First-principles data

GaBN2 in P3m1
functional: GW (G0W0 from PBE)
calculated smallest direct gap: 4.781 eV

PbHfSrBaO6 in Pmm2
functional: DFT-r2SCAN
remark: doubtful
calculated smallest direct gap: 2.373 eV